Computed values

Y2Si2O7 in non-crystalline form, one H2O molecule, at one cell's lowest site, centred 2.19 Å from the nearest atom of the undisturbed glass, closest contact H to O 1.23 Å, at rest / r²SCAN+rVV10 (remark: a learned potential made the glass; for the intact gas, which may also react with the glass) / 7th highest harmonic frequency of the guest (host atoms fixed) 540 cm-1 / 8th highest harmonic frequency of the guest (host atoms fixed) 320 cm-1 / 9th highest harmonic frequency of the guest (host atoms fixed) 260 cm-1
amorphous indium-gallium oxide (3:1 In:Ga), In atom (bonded to 5 O; 2.90 Å from the defect) at interstitial H (charge +1; as a hydroxyl; nearest metals In at 2.4 Å, In at 2.4 Å, In at 2.8 Å, In at 2.9 Å and In at 2.9 Å) / r2SCAN (remark: not checked against measurements; a learned potential made the glass; without the cell's charged background, about 0.2 eV higher per unit of positive charge; with the core hole its sign may differ) / In 1s BE shift (initial state only) vs. mean In BE of the defect-free film 0.37 eV / initial-state In 1s core-level shift (CLS) from the same atom's binding energy in the pristine structure 0.26 eV
amorphous In-Ga-Zn-O (In:Ga:Zn = 2:1:3), Zn atom (bonded to 4 O and 1 H; to 5 O without the defect; 1.69 Å from the defect) at interstitial H (charge -1; as H on metal; nearest metals Zn at 1.7 Å, Zn at 1.7 Å, Zn at 2.5 Å, Zn at 2.7 Å and In at 3.0 Å) / r2SCAN (remark: such values missed their lab check; a learned potential made the glass; usually not the lowest form at this charge; includes a lasting rearrangement of the glass) / ⁶⁷Zn NMR quadrupolar coupling parameter C_Q -10.7 MHz / quadrupolar asymmetry parameter ηQ 0.47
polar orthorhombic (Pca21) Hf0.5Zr0.5O2 with Se on 6.25% of the anion sites, stress-free, one quasi-random Hf16Zr16O60Se4 cell, uniform polarization reversal with oxygen crossing the cation planes, through Pbcm / LDA (remark: not checked against measurements) / ferroelectric switching barrier 56.4 meV per formula unit / end-point energy difference of the switching path (final minus initial) at fixed dopant arrangement 10.1 meV per formula unit / Ps = ΔP/2 along the c axis 52.3 μC cm⁻²
OH-terminated amorphous InGaZnO4 (6.9 OH nm⁻²), surface O atom (bonded to H and In, and to Al of the adsorbate; 0.3 Å above the adsorbate-free surface's top heavy atom) beside the adsorbed product of the step O-AlEt2* + H2O → O-AlEt(OH)* + C2H6 (earlier: AlEt3 monomer binds at O-H and loses Et as C2H6), coverage 0.86 per nm² / r²SCAN on r²SCAN+rVV10 geometries (remark: one small patch, and a learned potential made the glass; the surface is metastable, as it has a lower form; the product may have lower forms) / net Bader charge of the oxygen atom in the ground state -1.39 e / QTAIM charge of O in the presence of the core hole, including the hole's charge -0.84 e
aqueous [Cu(C2H6O2)(H2O)5]²⁺/[Cu(C2H6O2)(H2O)2]⁺ couple with release of 3 H2O, ligand, in any protonation state: ethylene glycol / ωB97M-V/C-PCM//B3LYP-D4 with no outer waters and a literature proton hydration energy (remark: the same calculation in ωB97M-V/SMD missed its lab check) / E°_red (vs. SHE) 0.81 V
amorphous In-Ga-Zn-O (In:Ga:Zn = 1:4:1), O atom (bonded to 3 Ga; 2.62 Å from the defect) at an O vacancy (charge +2; the missing O was bonded to 2 Ga and 1 Zn; nearest metals Ga at 2.2 Å, Zn at 2.5 Å, Ga at 2.9 Å, Ga at 3.0 Å and Ga at 3.2 Å) / r2SCAN (remark: not checked against measurements; a learned potential made the glass; includes a lasting rearrangement of the glass; without the cell's charged background, about 0.2 eV higher per unit of positive charge; with the core hole its sign may differ) / O 1s BE shift (initial state only) vs. mean O BE of the defect-free film 1.03 eV / initial-state O 1s core-level shift (CLS) from the same atom's binding energy in the pristine structure 0.21 eV
reaction Al(CH3CH(CH2)CH3)2(acac)* → Al(CH3CH(CH2)CH3)2* + acac* on Al-terminated NiAl(100), acac: acetylacetonate / RPBE//rev-vdW-DF2 (remark: this method puts whole depositions too far uphill) / energy of reaction with all species adsorbed separately 0.07 eV
Ru(0001) (clean), band of the W-F stretch of F bonded to W (one mode per cell) at the reacting site after the step WF4* → WF3* + F* (earlier: WF6 dissociates at its bond to F, then the fragment gives F to the face), 1.0 nm² cell / r²SCAN+rVV10 (remark: such values missed their lab check in r2SCAN+rVV10; the product may have lower forms) / wave number (harmonic) 642 cm-1
InMe3 adsorbed on β-Si3N4(0001) with 6.0 Cl and 6.0 NH per nm², coverage 0.67 per nm², reacted: split into InC2H6Cl (with Cl from the surface, unbound) and CH3 (on Si), 1 In-C bond opened / HSE06-D3//r²SCAN+rVV10 (remark: not checked against measurements; other products may be lower) / reactive adsorption energy from the gas (negative if exothermic) -1.35 eV
Ni-site In in amorphous Ni50Zr50, mean over sites / r2SCAN (remark: a learned potential made the glass) / QB(In) -1.16 e / atoms-in-molecules (AIM) volume of In 24.8 Å3 / magnetic moment on In 0 μB / first-neighbour distance of the In atom 2.64 Å
polar Pca2_1 ZrO2(001) slab between the (110) faces of two tungsten electrodes shorted together, 8 cation planes thick, bcc W strained to fit the film, abrupt single-domain model, polarization counted from cubic fluorite, with 1/2 O removed and 1/2 F added for each outermost cation at its top interface, polarized away from the top interface, planes counted from the interface that the polarization points away from / r²SCAN+rVV10 (remark: not checked against measurements) / out-of-plane polar cation–anion displacement δz in cation plane 2 0.30 Å / out-of-plane polar cation–anion displacement δz in cation plane 3 0.31 Å / out-of-plane polar cation–anion displacement δz in cation plane 4 0.31 Å / out-of-plane polar cation–anion displacement δz in cation plane 5 0.32 Å / out-of-plane polar cation–anion displacement δz in cation plane 6 0.32 Å / out-of-plane polar cation–anion displacement δz in cation plane 7 0.32 Å
amorphous In-Ga-Zn oxide (In:Ga:Zn = 1:3:6), O atom (bonded to 2 Ga and 1 Zn; 3.60 Å from the defect) at interstitial H (charge +1; as a hydroxyl; nearest metals Ga at 2.4 Å, Ga at 2.5 Å, Zn at 2.6 Å, Zn at 2.7 Å and Ga at 2.9 Å) / r2SCAN (remark: such values missed their lab check; a learned potential made the glass) / ¹⁷O C_Q 4.82 MHz / quadrupolar asymmetry parameter ηQ 0.39
Ru(acac)3 adsorbed on Al-terminated RuAl(100) precovered with 1.9 CH3CH(CH2)CH3 per nm², 1.61 nm² cell, acac: acetylacetonate / rev-vdW-DF2 / minimum bond length from adsorbed-species carbon to surface aluminum 2.14 Å / minimum bond length from adsorbed-species oxygen to surface aluminum 1.84 Å / longest intra-adsorbate C-C bond length 1.52 Å / maximum Ru–O bond distance in the adsorbate 2.38 Å / maximum C–O bond distance in the adsorbate 1.46 Å
α-cristobalite SiO2(101) with 4.9 single silanols per nm², C atom (in C5H5O3Ru; bonded to H, O and 2 C; one of 2 alike) of the adsorbed product of the step O-Ru(C5H5)* + O3 → O-Ru(C5H5O3)* (earlier: RuCp2 binds at O-H and loses Cp as CpH), coverage 0.61 per nm² / r²SCAN+rVV10 (remark: the product may have lower forms) / interatomic distance between bonded C and H atoms 1.09 Å / interatomic distance between bonded C and O atoms 1.44 Å / shortest C-C bond distance 1.51 Å / longest C–C bond length 1.56 Å / height above the topmost non-hydrogen atom of the adsorbate-free surface 1.5 Å
F-terminated m-HfO2(-111) (18.3 F nm⁻²), surface Hf atom (bonded to 4 F and 4 O; 2.2 Å below the adsorbate-free surface's top heavy atom) beside intact adsorbed H2O, coverage 0.76 per nm² / r²SCAN ΔSCF on r²SCAN+rVV10 geometries (remark: its lab check passed, but had no case like this; the surface is metastable, as it has a lower form; a bond of the surface opens; less sure for a transition metal in a compound) / ΔBE(Hf 4f7/2) vs. the substrate peak 1.13 eV / Hf 4f7/2 XPS shift due to initial-state effects, measured from the substrate's own peak 0.80 eV / final-state term of ΔEB(Hf 4f7/2) relative to the substrate peak 0.33 eV